At the DFT-r2SCAN level, neutral Br on the Ir site in K₂IrBr₆ (potassium hexabromoiridate(IV)) [C2/m, no. 12] (36-atom host supercell) shows a density of states within about 0.4 eV of the Fermi energy of 0.377 states/eV per atom, a spin polarisation near the Fermi level of -20.43 % and a maximum local spin moment of 0.495 μ_B.
According to DFT-HSE06, Al₇La₃Mg₂ [R3̄m, no. 166] has a density of states within about 0.4 eV of the Fermi energy of 0.326 states/eV per atom.
According to DFT-PBEsol, AlCu₃S₄ [I4̄2m, no. 121] has a density of states within about 0.4 eV of the Fermi energy of 0.586 states/eV per atom.
According to AM05, a neutral Mo vacancy in Rb2MoBr5I [I4mm] (36-atom cell) has a density of states within about 0.4 eV of the Fermi energy of 0.361 states/eV per atom, a spin polarisation near the Fermi level of 91.43 %, a total spin moment per cell of 5.999 μ_B and a maximum local spin moment of 1.687 μ_B.
At the DFT-r2SCAN level, Si-site Bi in La₄SbSi₂ [I4̄2d, no. 122] (1/8 substitution) shows a density of states within about 0.4 eV of the Fermi energy of 0.734 states/eV per atom.
At the r²SCAN+rVV10 level, a neutral Mg monovacancy in Ca₂MgNi₂ [P4/mbm, no. 127] (30-atom host supercell) shows a density of states within about 0.4 eV of the Fermi energy of 0.621 states/eV per atom.
According to optPBE-vdW, Sn-site In in Ir₂La₃PtSn₃ [P31m, no. 157] (1/9 substitution) has a density of states within about 0.4 eV of the Fermi energy of 0.538 states/eV per atom.
At the DFT-PBEsol level, a neutral Si-on-Ni antisite in TiNiSi4 [C2/m] (36-atom cell) shows a density of states within about 0.4 eV of the Fermi energy of 0.418 states/eV per atom.
According to DFT-PBEsol, neutral Cu on the Al site in AlCu₂Pt₂ [R3̄m, no. 166] (35-atom host supercell) has a density of states within about 0.4 eV of the Fermi energy of 0.568 states/eV per atom.
At the DFT-PBEsol level, Al₆PdPt₉ [Cm, no. 8] (dopants on nearby sites) shows a density of states within about 0.4 eV of the Fermi energy of 0.293 states/eV per atom and a pair binding energy (negative = bound) of 0.011 eV.
At the r²SCAN+SOC level, a neutral B interstitial in BaPdSb₂ [P2₁/m, no. 11] (32-atom host supercell) shows a density of states within about 0.4 eV of the Fermi energy of 0.376 states/eV per atom.
At the DFT-r2SCAN level, Ge₂HfTaV₂ [P4mm, no. 99] shows a density of states within about 0.4 eV of the Fermi energy of 0.428 states/eV per atom.